DFT results

2H-NbTe2 (P63/mmc); r2SCAN+rVV10; volume-specific absorption cross-section σ_abs/V of a small sphere in H₂O (400–700 nm) 8.1 μm²/μm³; volume-specific absorption cross-section σ_abs/V of a small sphere in H₂O (700–1350 nm) 4.5 μm²/μm³
NbPd2Cu2 (C2/m); r²SCAN; L* 78; CIELAB a* 3; yellowness (b*) 0.00; C*_ab 3
orthorhombic C4H7NO2S (P212121); r2SCAN+rVV10; electron m* (∥ c) 4.9 m_0; electron effective mass along the b axis 5.5 m_0; m_e*[100] 7.7 m_0
LaAgAl3 (I4mm); r²SCAN; Im ε_inter at ħω = 3 eV 15; Im ε_inter at ħω = 5 eV 7.2
monoclinic CsPaTe2Cl (P21/m); r2SCAN+rVV10; magnetic moment 0.00 μB/atom
trigonal YSiBO5 (P3121); r²SCAN; ratio of bulk to shear moduli (K/G) 2.94; longitudinal sound velocity 7.47 km/s; shear-wave speed c_s 3.61 km/s; Debye sound velocity v_D 4.06 km/s; θ_D 553 K; κ_min 1.7 W m-1 K-1
monoclinic MgPd3As (C2/m); r²SCAN; elastic constant C46 -0.8 GPa
rhombohedral Gd3YO6 (R-3); r²SCAN; energy separation to the next valence band of the same spin 0.00 eV
monoclinic Tl3HoSb2Se6 (C2/m), Mössbauer signal from 121Sb nuclei; r2SCAN+rVV10; isomeric shift of Sb referred to InSb -7.86 mm/s; electric quadrupole interaction parameter eQV_zz for antimony 0.77 mm/s; main component V_zz of the EFG tensor at Sb -1.75 ×10²¹ V/m²; quadrupole asymmetry parameter for antimony 0.07
monoclinic TlOsBr6 (C2/c); r2SCAN+rVV10; electron DOS effective mass 3.5 m_0; electron effective density of states (Nc) at 300 K 1.7e+20 cm⁻³; energy of the next same-spin conduction band above the lowest conduction band 0.00 eV; hole effective mass m_h* 1.4 m_0; effective hole mass for density of states calculations 1.3 m_0; valence-band effective DOS at 300 K 3.9e+19 cm⁻³
tetragonal LaCu2GaP (I4mm); r²SCAN; volume-specific absorption cross-section σ_abs/V of a small sphere in H₂O (400–700 nm) 14 μm²/μm³; volume-specific absorption cross-section σ_abs/V of a small sphere in H₂O (700–1350 nm) 6.3 μm²/μm³
orthorhombic WCrNiIr (Pmmm); r²SCAN; reflectivity for light of wavelength 450 nm 64 %; reflectivity for light of wavelength 550 nm 64 %; reflectivity for light of wavelength 633 nm 64 %; reflectivity for light of wavelength 650 nm 64 %
orthorhombic ZrTa2Si (Cmcm); r²SCAN; bare conduction-electron plasma energy E_p 3.15 eV; smallest principal value of unscreened ħω_p 2.77 eV; ħω of the lowest plasmon 19.00 eV; solar absorptance α_s (opaque) 44 %; daylight transmittance of a 10 nm film 22 %; width of the hyperbolic region 0.00 eV
monoclinic CsHSO4 (P21/m); r²SCAN; hole effective mass at 3° from the a axis 17 m_0; m_h* along b 26 m_0
Ba4Sr (I4/m); r²SCAN (remark: elastically unstable); elastic constant C11 12.6 GPa; elastic constant C12 7.4 GPa; elastic constant C13 6.6 GPa; elastic constant C33 13.8 GPa; elastic constant C44 8.8 GPa; elastic constant C66 6.5 GPa
trigonal NaTlPuF6 (P-31c); r²SCAN; atomic volume 19.9 Å^3/atom